WMoTe₄ (space group Cm), atomically thin sheet, 1-layer-thick film by r²SCAN+D3(BJ) => average nearest-neighbor distance 2.722 angstrom, z_max − z_min of the atomic positions 3.599 angstrom, unit cell dimension a 3.541 angstrom, lattice parameter b 6.134 angstrom
titanium(IV) oxide (101̄1) surface (space group P6₂22), 7.8 Å thick film by PBEsol => average nearest-neighbor distance 1.809 angstrom, film thickness (nucleus to nucleus) 5.214 angstrom, minimum nearest-neighbour distance 1.797 angstrom
Mg2SnSiN4 (space group I-4), (100) surface, 4.7 Å film by PBE => average nearest-neighbor distance 1.904 angstrom, film thickness (nucleus to nucleus) 2.543 angstrom, minimum nearest-neighbour distance 1.751 angstrom
TiSiC2 (space group P63mc), (10-10) surface, 11.1 Å film by PBE => average nearest-neighbor distance 1.889 angstrom, film thickness (nucleus to nucleus) 10.62 angstrom, minimum nearest-neighbour distance 1.801 angstrom
alpha-cristobalite germanium(IV) oxide (001) surface, 5.4 Å thick film by PBEsol => average nearest-neighbor distance 1.701 angstrom, film thickness (nucleus to nucleus) 4.994 angstrom, minimum nearest-neighbour distance 1.630 angstrom
alpha′-CoFe (110) surface, 8.0 Å thick film by PBEsol => average nearest-neighbor distance 2.381 angstrom, film thickness (nucleus to nucleus) 5.983 angstrom, minimum nearest-neighbour distance 2.332 angstrom
CaGa₃Si (100) surface (space group I4mm), 9.0 Å thick film by PBE => average nearest-neighbor distance 2.676 angstrom, film thickness (nucleus to nucleus) 7.042 angstrom, minimum nearest-neighbour distance 2.455 angstrom
Hf2NbN3 (space group P-3m1), (10-10) surface, 8.3 Å film by PBE => average nearest-neighbor distance 2.116 angstrom, film thickness (nucleus to nucleus) 7.005 angstrom, minimum nearest-neighbour distance 1.972 angstrom
MoSeTe (space group Pm), atomically thin sheet, number of layers: 2 by PBE+D3(BJ) => average nearest-neighbor distance 2.617 angstrom, z_max − z_min of the atomic positions 10.41 angstrom, mean interlayer spacing ⟨d⟩ 6.505 angstrom
silver diphosphide (001) surface (space group P2₁/c), 14.2 Å thick film by PBEsol => average nearest-neighbor distance 2.261 angstrom, film thickness (nucleus to nucleus) 13.09 angstrom, minimum nearest-neighbour distance 2.107 angstrom
Na₂MnCl₄ (010) surface (space group Pbam), 6.0 Å thick film by PBE => average nearest-neighbor distance 2.561 angstrom, film thickness (nucleus to nucleus) 4.399 angstrom, minimum nearest-neighbour distance 2.457 angstrom
bismuth tellurium iodide (space group P3m1), atomically thin sheet, 1-layer-thick film by r²SCAN+D3(BJ) => average nearest-neighbor distance 3.118 angstrom, z_max − z_min of the atomic positions 3.784 angstrom, unit cell dimension a 4.365 angstrom
gold monoselenide (010) surface (space group C2/m), 7.5 Å thick film by PBEsol => average nearest-neighbor distance 2.477 angstrom, film thickness (nucleus to nucleus) 5.397 angstrom, minimum nearest-neighbour distance 2.419 angstrom
Cu, (111) film, about 10 Å thick, with Ag for the outermost Cu by PBEsol => average nearest-neighbor distance 2.517 angstrom, z_max − z_min of the atomic positions 8.808 angstrom, first-neighbor distance from a substitutional site to the film's host atoms 2.768 angstrom
MoCrAl (110) surface (space group I4mm), 8.7 Å thick film by PBEsol (remark: doubtful) => average nearest-neighbor distance 2.444 angstrom, film thickness (nucleus to nucleus) 6.821 angstrom, minimum nearest-neighbour distance 2.355 angstrom
wurtzite cadmium(II) telluride (101̄0) surface (space group P6₃mc), 8.1 Å thick film by PBE => average nearest-neighbor distance 2.791 angstrom, film thickness (nucleus to nucleus) 5.955 angstrom, minimum nearest-neighbour distance 2.745 angstrom